| Crystal | Space group | Functional | Cell volume per atom [Å^3/atom] |
|---|---|---|---|
| lithium tungsten copper phosphide Li3WCu3P4 | P-43m | r²SCAN+rVV10 | 16.1 |